First-principles data

Crystal	System	Method	Remark	Result
loss of one H from BH2OC(CH3)(CHC(CH3)(O))* to form BHOC(CH3)(CHC(CH3)(O))* and H* on ruthenium (10-15)	-	harmonic transition-state theory on optB88-vdW//rev-vdW-DF2	the same calculation in rev-vdW-DF2 missed its lab check on barriers; a lower, chelated state may have been missed	log10(kf/s⁻¹) at 200 °C 12.8; log10(kf/s⁻¹) at 300 °C 13.0; log10(kf/s⁻¹) at 400 °C 13.0
the reaction CH3OH* → CH3O* + H* on Rh(211) precovered with 5.6 Cl per nm²	1.07 nm² cell	harmonic transition-state theory on r2SCAN+rVV10//rev-vdW-DF2	the same calculation in rev-vdW-DF2 missed its lab check on clean surfaces' barriers; the slab's lower magnetic state isn't used	log10(kf/s⁻¹) at 200 °C 4.1; log10(kf/s⁻¹) at 300 °C 5.6; log10(kf/s⁻¹) at 400 °C 6.6; log10 kb (s⁻¹ per site, unit coverages) at 300 °C 7.9
reaction Al(acac)I* → Al(acac)* + I* on Al-terminated NiAl(100)	acac: acetylacetonate	harmonic transition-state theory on optB88-vdW//rev-vdW-DF2	the same calculation in rev-vdW-DF2 missed its lab check on barriers; close to its periodic image, so may depend on the cell's size	log10(kf/s⁻¹) at 200 °C 7.4; log10(kf/s⁻¹) at 300 °C 8.4; log10(kf/s⁻¹) at 400 °C 9.1; log10 kb (s⁻¹ per site, unit coverages) at 300 °C 10.6
AlH2F(ads) → AlHF(ads) + H(ads) on RuAl(110) with mixed Al/Ru termination	-	harmonic transition-state theory on rev-vdW-DF2	this method missed its lab check on barriers	log10(kf/s⁻¹) at 200 °C 12.4; log10(kf/s⁻¹) at 300 °C 12.5; log10(kf/s⁻¹) at 400 °C 12.6; log10 of the reactive uptake coefficient per gas-surface collision at T = 300 °C 0.0
the reaction Si(CH3)3(N(C(CH3)(NCH3))(CH3))* → Me-amd* + Si(CH3)3* on Ni(111)	Me-amd: N,N'-dimethylacetamidinate	harmonic transition-state theory on RPBE//rev-vdW-DF2	the reactant is unbound in this method, so this means little	log10(kf/s⁻¹) at 200 °C 2.2; log10(kf/s⁻¹) at 300 °C 4.1; log10(kf/s⁻¹) at 400 °C 5.5
reaction MoCp2Cl2* + Si* → MoCp2Cl* + SiCl* on Mo(110) precovered with 11.4 Si per nm²	A = 1.75 nm²	harmonic transition-state theory on RPBE//rev-vdW-DF2	the surface itself rearranges; may be too fast, as any rise to the separated fragments isn't counted	log10 of the forward rate constant in s⁻¹ at 200 °C, per site at unit coverages 10.6; log10 of the forward rate constant in s⁻¹ at 300 °C, per site at unit coverages 11.2; log10 of the forward rate constant in s⁻¹ at 400 °C, per site at unit coverages 11.6
Cl elimination from adsorbed SiClF to adsorbed SiF on Si-terminated ZrSi2(021) (lattice axes c < a < b)	-	harmonic transition-state theory on r2SCAN+rVV10//rev-vdW-DF2	the same calculation in rev-vdW-DF2 missed its lab check on barriers; the barrier may be too low, as DFT didn't follow the whole path; the saddle is mainly another motion than the bond's breaking	log10(kf/s⁻¹) at 200 °C 8.3; log10(kf/s⁻¹) at 300 °C 9.0; log10(kf/s⁻¹) at 400 °C 9.5; log10 kb (s⁻¹ per site, unit coverages) at 300 °C 2.6
reaction Ir(cod)(Cp)* → Ir(cod)* + (Cp)* on Ir(211) precovered with 7.7 NH per nm²	1.82 nm² cell, cod: 1,5-cyclooctadiene	harmonic transition-state theory on rev-vdW-DF2	this method missed its lab check on clean surfaces' barriers; an adsorbate's ring lies on the surface, and has nearly left its metal; a lower path may have been missed; DFT didn't follow the whole path; may be too fast, as any rise to the separated fragments isn't counted	log10(kf/s⁻¹) at 200 °C -6.7; log10(kf/s⁻¹) at 300 °C -3.1; log10(kf/s⁻¹) at 400 °C -0.6